Calculated properties

We ran r2SCAN+U with the gap of HSE06, with independent particles on Sr2V3O9 (Cc) (gap: HSE06, wavelength: 193, period: 100, width: 30, height: 127) and found that its refractive index n of the film at 193 nm is 2.29 and its film k at 193 nm is 1.10.
When Ti6MoCo5 (Immm) (gap: HSE06, wavelength: 193, period: 100, width: 30, height: 150) is calculated with r2SCAN, with independent particles, the refractive index n of the film at 193 nm is 0.89 and the film k at 193 nm is 2.34.
When CuFe2(PO4)3 (P-1) (gap: HSE06, wavelength: 193, period: 100, width: 30, height: 150) is calculated with r2SCAN+U with the gap of HSE06, with independent particles, the refractive index n of the film at 193 nm is 1.47 and the film k at 193 nm is 0.30.
When Co5Ga6 (Immm) (gap: HSE06, wavelength: 193, period: 100, width: 30, height: 150) is calculated with r2SCAN, with independent particles, the refractive index n of the film at 193 nm is 2.26 and the film k at 193 nm is 2.74.
We ran r2SCAN, with independent particles on Ni2Ga2Si (P-3m1) (gap: HSE06, wavelength: 193, period: 100, width: 30, height: 150) and found that its refractive index n of the film at 193 nm is 1.64 and its film k at 193 nm is 2.44.
When Fe9Al7O24 (P1) (gap: HSE06, wavelength: 193, period: 100, width: 30, height: 150) is calculated with r2SCAN+U with the gap of HSE06, with independent particles, the refractive index n of the film at 193 nm is 1.92 and the film k at 193 nm is 0.82.
When β-SiC (gap: G0W0, wavelength: 193, period: 100, width: 30, height: 300) is calculated with r2SCAN with the gap of G0W0@r2SCAN, with independent particles, the refractive index n of the film at 193 nm is 3.61 and the film k at 193 nm is 0.35.
When Ba2NiGa (R3m) (gap: HSE06, wavelength: 193, period: 100, width: 30, height: 150) is calculated with PBEsol, with independent particles, the refractive index n of the film at 193 nm is 1.11 and the film k at 193 nm is 1.28.
We ran r2SCAN, with independent particles on GaTiTaO6 (P4_2nm) (gap: own, wavelength: 193, period: 100, width: 30, height: 150) and found that its refractive index n of the film at 193 nm is 2.00 and its film k at 193 nm is 1.13.
When GeSb4S7 (P-3m1) (gap: HSE06, wavelength: 193, period: 100, width: 30, height: 150) is calculated with r2SCAN+rVV10 with the gap of HSE06, with independent particles, the refractive index n of the film at 193 nm is 1.09 and the film k at 193 nm is 1.76.
We ran PBEsol, with independent particles on Rh2As (Fm-3m) (gap: HSE06, wavelength: 193, period: 100, width: 30, height: 150) and found that its refractive index n of the film at 193 nm is 1.39 and its film k at 193 nm is 1.46.
We ran r2SCAN+U, with independent particles on BaMnTeO6 (P312) (gap: own, wavelength: 193, period: 100, width: 30, height: 150) and found that its refractive index n of the film at 193 nm is 1.50 and its film k at 193 nm is 0.68.
We ran PBEsol, with independent particles on LaIrIn2 (Cmcm) (gap: HSE06, wavelength: 193, period: 100, width: 30, height: 150) and found that its refractive index n of the film at 193 nm is 1.34 and its film k at 193 nm is 2.10.
When P (P6_3/mmc) (gap: own, wavelength: 193, period: 100, width: 30, height: 150) is calculated with r2SCAN+D4, with independent particles, the refractive index n of the film at 193 nm is 2.10 and the film k at 193 nm is 2.14.
When Pr3Ni4Si4 (Immm) (gap: HSE06, wavelength: 193, period: 100, width: 30, height: 150) is calculated with r2SCAN, with independent particles, the refractive index n of the film at 193 nm is 1.79 and the film k at 193 nm is 2.12.
We ran r2SCAN, with independent particles on Bi2Te (P-3m1) (gap: HSE06, wavelength: 193, period: 100, width: 30, height: 150) and found that its refractive index n of the film at 193 nm is 1.37 and its film k at 193 nm is 1.31.